Calculations on monoclinic InAl5 (P2/m) with r²SCAN (remark: doubtful) yield a density of electronic states g(E) within roughly 0.4 eV on either side of the Fermi level of 0.340 states/eV per atom.
Calculations on a neutral V_La center in tetragonal La2Rh4ZnGe3 (P-4m2) (supercell of 30 atoms) with HSE yield a density of electronic states g(E) within roughly 0.4 eV on either side of the Fermi level of 0.429 states/eV per atom.
Calculations on a neutral Zr_Ta center (site 1 of 3) in monoclinic ZrTa5Mo6 (C2/m) (supercell of 24 atoms) with HSE yield a density of electronic states g(E) within roughly 0.4 eV on either side of the Fermi level of 0.863 states/eV per atom.
With DFT-LDA, we obtain for a neutral O_i center in orthorhombic MoAl2 (Cmcm) (supercell of 36 atoms) a density of electronic states g(E) within roughly 0.4 eV on either side of the Fermi level of 0.336 states/eV per atom.
Calculations on a Sn_Al center (site 4 of 5) in trigonal InAl5P3As3 (P3m1) (20% Sn-doped) with MS2 yield a density of electronic states g(E) within roughly 0.4 eV on either side of the Fermi level of 0.267 states/eV per atom.
Calculations on Ta4Nb2Si2C7P (Pm) (close pair) with GGA-PBEsol yield a density of electronic states g(E) within roughly 0.4 eV on either side of the Fermi level of 0.313 states/eV per atom.
Calculations on Mo3VSe3Te5 (P3m1) with TASK yield a density of electronic states g(E) within roughly 0.4 eV on either side of the Fermi level of 0.135 states/eV per atom, a spin polarisation near the Fermi level of 39.63 % and a largest local spin magnetic moment μ_spin of 1.686 μ_B.
With r²SCAN, we obtain for 1T-PtTe2 a density of electronic states g(E) within roughly 0.4 eV on either side of the Fermi level of 0.357 states/eV per atom.
With GGA-PBEsol, we obtain for a neutral V_Ge center (site 2 of 7) in rhombohedral Sn5Si2Ge7 (R3m) (supercell of 42 atoms) (remark: doubtful: a label or description may not fit the structure that was computed) a density of electronic states g(E) within roughly 0.4 eV on either side of the Fermi level of 0.209 states/eV per atom.
With TM, we obtain for a neutral Pt vacancy (site 2 of 3) in Pt5Se8Te2 (P-3m1) (45-atom cell) a density of electronic states g(E) within roughly 0.4 eV on either side of the Fermi level of 0.277 states/eV per atom.
Calculations on a W_Ti center (next to 4 Ru and 4 Ti) in cubic Ti3Ru (Fm-3m) (1 of 24 replaced) with GGA-PBEsol (remark: doubtful: the cells may be in different spin or electronic states, so their differences needn't come from the stated change) yield a density of electronic states g(E) within roughly 0.4 eV on either side of the Fermi level of 1.450 states/eV per atom, a total magnetic moment per cell of 2.012 μ_B and a largest local spin magnetic moment μ_spin of 0.629 μ_B.
Calculations on a Nb_Zr center in orthorhombic HfZr2TiSi8 (Amm2) (1 of 8 replaced) with HSE yield a density of electronic states g(E) within roughly 0.4 eV on either side of the Fermi level of 0.239 states/eV per atom.
With N12, we obtain for Fe4CoPd2Ni (P4/mmm) a density of electronic states g(E) within roughly 0.4 eV on either side of the Fermi level of 0.974 states/eV per atom, a spin polarisation near the Fermi level of -60.82 % and a largest local spin magnetic moment μ_spin of 2.687 μ_B.
Calculations on orthorhombic SnSi2Ge3 (Cmc21) with r²SCAN yield a density of electronic states g(E) within roughly 0.4 eV on either side of the Fermi level of 0.086 states/eV per atom.
Calculations on rhombohedral TiW3 (R-3m) with GGA-PBEsol yield a density of electronic states g(E) within roughly 0.4 eV on either side of the Fermi level of 0.815 states/eV per atom.
With HSE, we obtain for a neutral H_i center in orthorhombic PdAu3 (Pmm2) (supercell of 32 atoms) a density of electronic states g(E) within roughly 0.4 eV on either side of the Fermi level of 0.243 states/eV per atom.
Calculations on Ni substituting for Co in Co2FeSi (Fm-3m) (1 in 16) with HSE yield a density of electronic states g(E) within roughly 0.4 eV on either side of the Fermi level of 0.114 states/eV per atom, a spin polarisation near the Fermi level of 95.54 %, a total magnetic moment per cell of 49 μ_B and a largest local spin magnetic moment μ_spin of 3.359 μ_B.
With HSE12, we obtain for a neutral Sr-on-Pt antisite in SrCa3Pt (Pm-3m) (40-atom cell) a density of electronic states g(E) within roughly 0.4 eV on either side of the Fermi level of 0.547 states/eV per atom.
With HISS, we obtain for a neutral V_Ge center in tetragonal GeP (supercell of 32 atoms) a density of electronic states g(E) within roughly 0.4 eV on either side of the Fermi level of 0.201 states/eV per atom.
With GGA-PBEsol, we obtain for cubic Cu2ZnO4 (Fd-3m) a density of electronic states g(E) within roughly 0.4 eV on either side of the Fermi level of 0.547 states/eV per atom, a spin polarisation near the Fermi level of 16.98 % and a largest local spin magnetic moment μ_spin of 0.770 μ_B.
With r2SCAN-L, we obtain for tetragonal SrRuAgP (P4/nmm) a density of electronic states g(E) within roughly 0.4 eV on either side of the Fermi level of 0.400 states/eV per atom.
Calculations on a Br_S center (site 5 of 5) in monoclinic Sn4S5SeTe2 (Pm) (1 of 10 replaced) with DFT-LDA yield a density of electronic states g(E) within roughly 0.4 eV on either side of the Fermi level of 0.283 states/eV per atom.
With HSE, we obtain for Se substituting for N in TaMoN (P4/nmm) (25% Se) a density of electronic states g(E) within roughly 0.4 eV on either side of the Fermi level of 0.189 states/eV per atom.
Calculations on tetragonal Fe3Co4Ni5 (P-4m2) with BEEF-vdW yield a density of electronic states g(E) within roughly 0.4 eV on either side of the Fermi level of 0.834 states/eV per atom, a spin polarisation near the Fermi level of -52.14 % and a largest local spin magnetic moment μ_spin of 2.705 μ_B.
With vdW-DF, we obtain for a Cs_Ba center (site 1 of 2) in trigonal NaBa3Ru2O9 (P-3m1) (1 of 6 replaced) a density of electronic states g(E) within roughly 0.4 eV on either side of the Fermi level of 0.627 states/eV per atom.
With r2SCAN+SOC, we obtain for Sn3Ge7C2 (Cm) a density of electronic states g(E) within roughly 0.4 eV on either side of the Fermi level of 0.145 states/eV per atom.
With r²SCAN, we obtain for tetragonal Pd3Sn (I4/mmm) a density of electronic states g(E) within roughly 0.4 eV on either side of the Fermi level of 0.365 states/eV per atom.
Calculations on an Ag_Cu center (site 1 of 4) in rhombohedral Ni3Cu4 (R3m) (6.25% Ag-doped) with GGA-PBEsol yield a density of electronic states g(E) within roughly 0.4 eV on either side of the Fermi level of 0.942 states/eV per atom, a spin polarisation near the Fermi level of -24.28 %, a total magnetic moment per cell of 2.878 μ_B and a largest local spin magnetic moment μ_spin of 0.439 μ_B.
With MS1, we obtain for tetragonal Co5Sn7 (I4mm) a density of electronic states g(E) within roughly 0.4 eV on either side of the Fermi level of 0.558 states/eV per atom.
Calculations on a neutral V_Al center (next to 8 Al and 4 Mo) in tetragonal TiMoAl4 (I-4m2) (supercell of 48 atoms) with HISS yield a density of electronic states g(E) within roughly 0.4 eV on either side of the Fermi level of 0.390 states/eV per atom.
Calculations on La2Cu2P3 (P-1) with GGA-PBEsol yield a density of electronic states g(E) within roughly 0.4 eV on either side of the Fermi level of 0.182 states/eV per atom.
Calculations on orthorhombic Hf3VCN3 (Amm2) with r2SCAN+rVV10 yield a density of electronic states g(E) within roughly 0.4 eV on either side of the Fermi level of 0.258 states/eV per atom, a spin polarisation near the Fermi level of 13.06 % and a largest local spin magnetic moment μ_spin of 1.578 μ_B.